DFT results

Q: What does MACE-MPA-0 (machine-learned potential) give for HfSnGeSiO8 (Cmmm) (2 + 2 superlattice)?
A: The bulk modulus is 210 GPa.

Q: What does GGA-PBE give for zinc-blende indium monoantimonide (F-43m)?
A: The bulk modulus is 37 GPa.
Experimentally, InSb (F-43m) has a bulk modulus of 46.9 GPa (298 K, adiabatic).

Q: What does SevenNet-l3i5 (machine-learned potential) give for PdCoSi2 (Pmmn)?
A: The bulk modulus is 98 GPa.

Q: What does SevenNet-l3i5 (machine-learned potential) give for TiCrCoNiSb2 (R3m) (1 + 1 superlattice)?
A: The bulk modulus is 119 GPa.